Simulation summary

Crystal  Space group  Theory  Result
Yb7Co4InGe12  P4/m  r2SCAN  interband part of Im ε(ω) at a photon energy of 0.5 eV 66; interband part of Im ε(ω) at a photon energy of 0.75 eV 35; interband part of Im ε(ω) at a photon energy of 1 eV 27; interband part of Im ε(ω) at a photon energy of 1.25 eV 20; interband part of Im ε(ω) at a photon energy of 1.5 eV 19; interband part of Im ε(ω) at a photon energy of 2 eV 15
Sc6IrGe2  P-62m  r2SCAN  interband part of Im ε(ω) at a photon energy of 0.5 eV 32; interband part of Im ε(ω) at a photon energy of 0.75 eV 35; interband part of Im ε(ω) at a photon energy of 1 eV 37; interband part of Im ε(ω) at a photon energy of 1.25 eV 32; interband part of Im ε(ω) at a photon energy of 1.5 eV 22; interband part of Im ε(ω) at a photon energy of 2 eV 12
Pd6GeBi2  No. 71  r2SCAN  interband part of Im ε(ω) at a photon energy of 0.5 eV 62; interband part of Im ε(ω) at a photon energy of 0.75 eV 41; interband part of Im ε(ω) at a photon energy of 1 eV 38; interband part of Im ε(ω) at a photon energy of 1.25 eV 32; interband part of Im ε(ω) at a photon energy of 1.5 eV 25; interband part of Im ε(ω) at a photon energy of 2 eV 15
intermetallic Ag4Zn  No. 87  r2SCAN  interband part of Im ε(ω) at a photon energy of 3 eV 3.8; interband part of Im ε(ω) at a photon energy of 5 eV 3.8
titanium nickel carbide (Ti6NiC4)  No. 63  r2SCAN  interband part of Im ε(ω) at a photon energy of 3 eV 16; interband part of Im ε(ω) at a photon energy of 5 eV 10
lutetium osmium boride (LuOsB4)  No. 55  r2SCAN  interband part of Im ε(ω) at a photon energy of 3 eV 13; interband part of Im ε(ω) at a photon energy of 5 eV 12
Nb14MoSn  P4/mmm  r2SCAN  interband part of Im ε(ω) at a photon energy of 0.5 eV 111; interband part of Im ε(ω) at a photon energy of 0.75 eV 72; interband part of Im ε(ω) at a photon energy of 1 eV 50; interband part of Im ε(ω) at a photon energy of 1.25 eV 40; interband part of Im ε(ω) at a photon energy of 1.5 eV 31; interband part of Im ε(ω) at a photon energy of 2 eV 21
calcium gold silicide (Ca2Au5Si2)  No. 123  r2SCAN  interband part of Im ε(ω) at a photon energy of 0.5 eV 49; interband part of Im ε(ω) at a photon energy of 0.75 eV 35; interband part of Im ε(ω) at a photon energy of 1 eV 30; interband part of Im ε(ω) at a photon energy of 1.25 eV 30; interband part of Im ε(ω) at a photon energy of 1.5 eV 23; interband part of Im ε(ω) at a photon energy of 2 eV 17